At the PBEsol+D3 level, Hg1 Li2 S2 Sn1 Te2 [C2, no. 5] (remark: doubtful: it includes the strain energy of another functional's geometry) shows an energy per atom referenced to the Fmm2 atomic arrangement of -8.431 meV atom⁻¹.
According to HSE06, In2Ga2Te3S [Cm] (remark: doubtful: it includes the strain energy of another functional's geometry) has an energy per atom referenced to the Fmm2 atomic arrangement of 1.303 meV atom⁻¹.